Within r2SCAN meta-GGA, cubic LiNbRuGe (F-43m) is found to have a lowest optical phonon at the zone centre (negative if imaginary) of 192.5 cm⁻¹.

Within PBEsol+U, orthorhombic Lu9ZnGa2 (Cmmm) (same cell size and shape as Y9ZnGa2) is found to have a density of states within about 0.4 eV of the Fermi level of 1.076 states/eV per atom.